[PBE] Hf3MoW2N6 [P-62m] (remark: doubtful: it includes the strain energy of another functional's geometry): energy of mixing from HfWN2 and HfMoN2 in the P-6m2 structure = -0.520 meV/atom